DFT results

At the GGA-PBEsol level, C1 Ta1 in I4/mmm, No. 139 (at a (001) biaxial strain of -1.6%) shows a cell parameter a of 3.092 Å and a c of 4.466 Å.
According to HSE, a W_V center in Bi1 Mn1 O5 V1 in P-1, No. 2 (substituted fraction x = 1/4) has a cell parameter a of 5.430 Å, a unit-cell edge length b of 7.034 Å, a c of 7.098 Å, an average distance from the dopant site to its 4 nearest neighbors of 1.770 Å and a volumetric strain based on volume per atom of 2.749 %.
According to r²SCAN, an Os_Fe center in alpha′-CoFe (substituted fraction x = 1/16) has a cell parameter a of 2.849 Å, an average distance from the dopant site to its 8 nearest neighbors of 2.500 Å and a volumetric strain based on volume per atom of 1.119 %.
According to HSE, a sheet of ScInS3 has a cell parameter a of 3.853 Å, a unit-cell edge length b of 6.512 Å and a vertical distance between the top and bottom atoms of 7.413 Å.